Task: estimate the PBEsol on HSE06 geometries result for an O vacancy (charge +2; 1.3 Å into the amorphous In2O3 from the interface; nearest its centre are In at 2.1 Å, O at 2.1 Å and O at 2.3 Å) in a stack of amorphous HfO2 on amorphous In2O3 (remark: atoms' shifts narrowly missed their lab check; one small model of the interface; includes a wider rearrangement of the stack).
Answer: initial-state O 1s binding-energy shift caused by the defect (one atom 2.6 Å from the defect's centre) 0.02 eV, initial-state In 3d binding-energy shift caused by the defect (one atom 2.6 Å from the defect's centre) 0.64 eV, initial-state O 1s binding-energy shift caused by the defect (one atom 2.7 Å from the defect's centre) 0.17 eV, initial-state O 1s binding-energy shift caused by the defect (one atom 2.9 Å from the defect's centre) 0.63 eV, initial-state O 1s binding-energy shift caused by the defect (one atom 3.0 Å from the defect's centre, the lower in value of 2 sorts there) -0.01 eV and initial-state O 1s binding-energy shift caused by the defect (mean over 2 atoms 3.0 Å from the defect's centre, the higher in value of 2 sorts there) 0.40 eV

Q: What does PBEsol on HSE06 geometries give for an O vacancy with added S (charge +2; 1.4 Å into the amorphous InGa3Zn2O8 from the interface; nearest its centre are S at 0.0 Å, O at 1.7 Å and Al at 2.3 Å) in a stack of amorphous Al2O3 on amorphous InGa3Zn2O8 (remark: atoms' shifts narrowly missed their lab check; one small model of the interface; includes a wider rearrangement of the stack; an unsure alignment; atoms move off their sites)?
A: The initial-state O 1s binding-energy shift caused by the defect (one atom 1.7 Å from the defect's centre) is 2.34 eV, the initial-state Al 2p binding-energy shift caused by the defect (one atom 2.3 Å from the defect's centre) is 0.01 eV, the initial-state Zn 2p binding-energy shift caused by the defect (one atom 2.5 Å from the defect's centre) is 0.96 eV, the initial-state In 3d binding-energy shift caused by the defect (one atom 2.6 Å from the defect's centre) is 0.55 eV, the initial-state O 1s binding-energy shift caused by the defect (one atom 2.9 Å from the defect's centre, the lower in value of 2 sorts there) is 0.11 eV and the initial-state O 1s binding-energy shift caused by the defect (one atom 2.9 Å from the defect's centre, the higher in value of 2 sorts there) is 0.62 eV.

Task: estimate the PBEsol on HSE06 geometries result for an O vacancy with added 2 H (charge +4; 5.3 Å into the amorphous HfO2 from the interface; nearest its centre are O at 2.0 Å, Hf at 2.2 Å and H at 2.3 Å) in a stack of amorphous HfO2 on amorphous InGaZnO4 (remark: atoms' shifts narrowly missed their lab check; one small model of the interface; includes a wider rearrangement of the stack; the passivant doesn't stay bonded at the defect).
Answer: initial-state O 1s binding-energy shift caused by the defect (one atom 2.0 Å from the defect's centre) 0.77 eV, initial-state Hf 4f binding-energy shift caused by the defect (one atom 2.2 Å from the defect's centre) 0.68 eV, initial-state O 1s binding-energy shift caused by the defect (one atom 2.3 Å from the defect's centre) 1.35 eV, initial-state Hf 4f binding-energy shift caused by the defect (one atom 2.3 Å from the defect's centre) 0.23 eV, initial-state O 1s binding-energy shift caused by the defect (one atom 2.4 Å from the defect's centre) 0.68 eV and initial-state O 1s binding-energy shift caused by the defect (one atom 2.6 Å from the defect's centre) 1.38 eV